Compound  Symmetry  Case  Functional  Remark  Result
monoclinic HfO₂  P2₁/c, monoclinic  barium–tantalum complex (Ba_Hf–Ta_Hf), net magnetization 0 μB (q = -1), 1 μB (q = -2)  r2SCAN meta-GGA  such barriers missed their lab check, and real ones can be far lower  Eb,n (classical, CC diagram, q = -1 before capture) 0.06 eV
diamond cubic Si  Fd-3m  Sb on Si's site next to Sb on Si's site, net spin 0 μB at charge +2 and 1 μB at charge +1  HSE06 hybrid DFT  the pair isn't bound at some charges; depends on the cell's size; from an extrapolated curve; such barriers missed their lab check, and real ones can be far lower  Eb,n (classical, CC diagram, q = +2 before capture) 1.99 eV
cubic In₂O₃  -  nitrogen–vacancy complex (N_O–V_O), total magnetic moment 1 μB for q = +2 and 0 μB for q = +1, metastable configuration at q = +2  r2SCAN meta-GGA  one charge is never the lowest (negative U); such barriers missed their lab check, and real ones can be far lower  Eb,n (classical, CC diagram, q = +2 before capture) 0.10 eV
2H-AlN  -  aluminum–nitrogen divacancy (V_Al–V_N), total magnetic moment 1 μB for q = +1 and 0 μB for q = 0, metastable configuration at q = 0  HSE06 hybrid DFT  the carrier changes its orbital on the way; from an extrapolated curve; such barriers missed their lab check, and real ones can be far lower  classical hole trapping barrier from configuration-coordinate potential energy curves, defect charge 0 before capture 0.41 eV
beta-Ga₂O₃  C2/m, monoclinic  beryllium–vacancy complex (Be_Ga–V_O), CN(Ga site) = 4 O at 1.84 Å on average, CN(O site) = 3 Ga at 1.91 Å on average, total moment 1 μ_B in the 0 charge state and 0 μ_B in the -1 charge state, using the metastable structure of the -1 charge state  DD-r²SCAN  one charge is never the lowest (negative U); from an extrapolated curve; such barriers missed their lab check, and real ones can be far lower  Eb,n (classical, CC diagram, q = 0 before capture) 0.06 eV; non-radiative electron-capture barrier by Marcus theory, starting from charge state 0 0.09 eV
alpha-Al₂O₃  -  aluminum-site copper (Cu_Al), net magnetization 1 μB (q = -1), 0 μB (q = -2)  r2SCAN meta-GGA  from an extrapolated curve; such barriers missed their lab check, and real ones can be far lower  classical hole trapping barrier from configuration-coordinate potential energy curves, defect charge -2 before capture 1.50 eV
4H-SiC  -  arsenic–chlorine complex (As_Si–Cl_C), at h-C and h-Si lattice sites, total magnetization 0 μB for q = 0 and 1 μB for q = -1  r2SCAN meta-GGA  a lower electronic state was found; depends on the cell's size; one charge would lose its carrier to a band; such barriers missed their lab check, and real ones can be far lower  Eb,n (classical, CC diagram, q = 0 before capture) 0.15 eV; non-radiative electron-capture barrier by Marcus theory, starting from charge state 0 0.13 eV; ΔEb for h⁺ capture (Marcus), initial charge state -1 2.30 eV
rutile TiO₂  -  titanium-site iridium (Ir_Ti), net magnetization 2 μB (q = +1), 1 μB (q = 0)  HSE06 hybrid DFT  depends on the cell's size; the host also self-traps holes; such barriers missed their lab check, and real ones can be far lower  classical hole trapping barrier from configuration-coordinate potential energy curves, defect charge 0 before capture 0.25 eV; ΔEb for h⁺ capture (Marcus), initial charge state 0 0.24 eV